PdN2F14 (I4/m), +3% biaxial strain in the (001) plane / HSE06+D3 / computed smallest direct gap 4.732 eV / energy relative to the unstrained cell 0.720 meV/atom / mean in-plane stress, positive in tension 0.610 GPa
As₂Sb₂STe₅, 2D sheet / HSE06 hybrid DFT / computed smallest direct gap 0.863 eV
Al6Si5 (R-3c), at 15 GPa / DFT-LDA / computed smallest direct gap 0.975 eV
GaAs₅Se₆Te₃ (P3m1) / HSE06+D3 / computed smallest direct gap 0.787 eV
ordered Si₀.₃₇₅Ge₀.₆₂₅ (R3m), (0001) plane strained biaxially by +3%, remaining dimensions unchanged / GW (G0W0@r2SCAN) / computed smallest direct gap 0.691 eV
Ca₂SbI (P3m1) / AM05 / computed smallest direct gap 1.954 eV
CaGeS2 (Fd-3m) / vdW-DF3-opt2 / computed smallest direct gap 2.082 eV
ZnTe (P6422), -3% biaxial strain in the (10-10) plane / HSE06 hybrid DFT / computed smallest direct gap 1.218 eV / hole mass (harmonic mean over directions) 0.206 m_e / energy relative to the unstrained cell 16.70 meV/atom / mean in-plane stress, positive in tension -3.380 GPa [experiment: unstrained ZnTe (F-43m): band gap 2.26 eV (bulk); unstrained ZnTe (phase not stated): hole mass 0.6 m_e (weighted average)]